First-principles data

formula, space group, system, theory, result
HfP2S6, Fdd2, -, r²SCAN, theoretical density 2.89 g/cc; signed distance to the hull of all other phases (positive above) -34 meV/atom; atomization energy per atom 4.22 eV per atom
Ho5Ir2O12, C2/m, no spin, r²SCAN, theoretical density 9.44 g/cc; DOS at the Fermi level 0.465 per eV per atom
CuIn3P2Te2, P-4m2, -, r2SCAN+rVV10, theoretical density 5.46 g/cc; signed distance to the hull of all other phases (positive above) 12 meV/atom; atomization energy per atom 3.35 eV per atom
Cl5CoCs3, Pnma, -, r2SCAN+U+rVV10, theoretical density 3.49 g/cc; signed distance to the hull of all other phases (positive above) 0 meV/atom